clean Ru(0001) surface, C atom (in C5H4; bonded to H and 2 C, and to Ru of the surface; C-C 1.41 to 1.47 Å, C-surface Ru 2.46 Å; one of 2 alike) of the adsorbed product of the step C5H5* → C5H4* + H* (earlier: Cp is adsorbed alone), at a coverage of 0.99/nm² | PBEsol ΔSCF on r2SCAN+rVV10 geometries (remark: not checked against measurements; the product may have lower forms) | core-level C 1s binding-energy shift (relative to C bonded to H and 2 C in gaseous CpH, C-C 1.35 to 1.46 Å, after adding the adsorbate-free surface's work function): -1.06 eV
In0.5Ga0.5As(110) (clean surface), C atom (bonded to 3 H and O) of intact adsorbed MeOH, at a coverage of 0.69/nm² | PBEsol ΔSCF on r2SCAN+rVV10 geometries (remark: not checked against measurements; the alloy is an ordered stand-in; less sure, as electrons probably drifted into a level that the hole pulls down) | binding-energy shift of the C 1s XPS peak relative to C attached to 3 H and one O in gaseous methyl alcohol: -0.98 eV
a-Al2O3 functionalized with OH at 7.2 groups/nm², C atom (bonded to 3 H and O; C-O 1.44 Å) of intact adsorbed SiPh(OMe)3, at a coverage of 0.45/nm² | r2SCAN ΔSCF on r2SCAN+rVV10 geometries (remark: not checked against measurements; one small patch, and a learned potential made the glass; the surface is metastable, as it has a lower form) | core-level C 1s binding-energy shift (relative to C bonded to 3 H and O in gaseous SiPh(OMe)3, 1.42 Å from its heavy neighbour): -0.19 eV | initial-state part of the C 1s shift (relative to C bonded to 3 H and O in gaseous SiPh(OMe)3, 1.42 Å from its heavy neighbour): 0.47 eV | final-state (screening) part of the C 1s shift (relative to C bonded to 3 H and O in gaseous SiPh(OMe)3, 1.42 Å from its heavy neighbour): -0.66 eV
α-cristobalite SiO2(101) with 4.9 single silanols per nm², C atom (in C9H22O4V; bonded to 3 H and C; one of 6 alike) of the adsorbed product of the step O-H* + VO(OiPr)3 → O-V(OH)(OiPr)3*, coverage 0.61 per nm² | PBEsol ΔSCF on r2SCAN+rVV10 geometries (remark: not checked against measurements; the product may have lower forms) | core-level C 1s binding-energy shift (relative to C bonded to 3 H and C in gaseous VO(OiPr)3): 0.00 eV